First-principles data

Bi3Se4 (space group #166), germanium incorporated on the bismuth sublattice (GeBi) (site 2 of 2), 1 in 12 by PET-OMat-S (machine-learned potential) (remark: doubtful: it includes the strain energy of another functional's geometry) -> substitution energy -0.19 eV
CaScSe2 (space group #123) by PBEsol (remark: without LO-TO splitting) -> top optical phonon 266 cm-1
Nb5W2 (space group #139), neutral niobium-site vacancy (VNb) (site 1 of 3), 35-atom cell, W-rich by PET-OMAD-S (machine-learned potential) -> defect formation energy 2.75 eV
TiCuAgF8 (space group #156) by r2SCAN+SOC -> density of states within about 0.4 eV of the Fermi level 0.154 states/eV per atom, largest spin moment on one atom 0.823 μB, largest orbital moment on one atom, in size 0.004 μB
Sc3Ir2Cu (space group #123), neutral antisite iridium on the scandium sublattice (IrSc) (14-fold site), 24-atom cell by r2SCAN -> mean outward shift of the defect site's first shell of neighbours -0.034 Å, largest shift of a host atom 0.129 Å
Ge3N4 (space group #141), copper incorporated on the germanium sublattice (CuGe) (4-fold site), 1 in 12 by HSE06 (remark: doubtful: it includes the strain energy of another functional's geometry) -> substitution energy 5.93 eV
RhSbO4 (space group #109) by PBEsol -> density of states within about 0.4 eV of the Fermi level 0.241 states/eV per atom
TaRu (space group #15) by r2SCAN -> density of states within about 0.4 eV of the Fermi level 0.650 states/eV per atom
Al2Se3 (space group #156), neutral aluminum interstitial (Al_i), 45-atom cell by r2SCAN+D3(BJ) -> largest shift of a host atom 0.435 Å
LaRhGa(10-10) surface (space group #189), 12.3 Å film by PBEsol -> work function 2.71 eV
Zn2AlNO2 (space group #36), copper incorporated on the zinc sublattice (CuZn), 1 in 12 by HSE06 (remark: doubtful: it includes the strain energy of another functional's geometry) -> substitution energy 2.12 eV
lithium niobite (LiNbO2), manganese incorporated on the lithium sublattice (MnLi), 1 in 8 by PBEsol+SOC -> net spin moment of the cell 4.005 μB, largest spin moment on one atom 4.102 μB, largest orbital moment on one atom, in size 0.046 μB
Sc4Sb3Te (space group #65) by GAM -> density of states within about 0.4 eV of the Fermi level 0.368 states/eV per atom
NbGa5Se9 (space group #1), middle pair by r2SCAN -> net spin moment of the cell 4 μB, largest spin moment on one atom 1.228 μB, interaction energy of the pair (negative for attraction) -0.018 eV
Ti6C2N (space group #136) by r2SCAN -> energy of formation -1.02 eV/atom
Sc4AgZn5 (space group #123) by r2SCAN -> density of states within about 0.4 eV of the Fermi level 0.602 states/eV per atom
Ge2ZnO2BrCl (space group P-1) by r2SCAN+rVV10 (remark: doubtful) -> mean electron mass 0.66 m_e
Ta3Nb5 (space group #229) by HSE06 -> computed band gap 0.00 eV
Ga3PAs2 (space group #156), neutral antisite phosphorus on the gallium sublattice (PGa) (site 2 of 6), 36-atom cell by HSE06 (remark: doubtful) -> net spin moment of the cell 0.000 μB, largest spin moment on one atom 0.000 μB
pyrite-type PdN2 (space group #205), arsenic incorporated on the nitrogen sublattice (AsN), 1 in 32 by r2SCAN+D3(BJ)-ATM (remark: doubtful: it includes the strain energy of another functional's geometry) -> substitution energy 0.56 eV
Ir4PtCu (space group #38) by vdW-DF-cx -> volume 14.0 Å³/atom
AsP (space group #11) by r2SCAN+D3(BJ) -> density of states within about 0.2 eV of the Fermi level 0.112 states/eV per atom
La2PdAu3Ge4 (space group P4mm), In substituting for Au (5-fold site), 1 in 12 by r2SCAN -> density of states within about 0.4 eV of the Fermi level 0.356 states/eV per atom
HfTi2Si2(101) surface (space group #127), 9.0 Å film by PBEsol -> density of states within about 0.2 eV of the Fermi level 0.899 states/eV per atom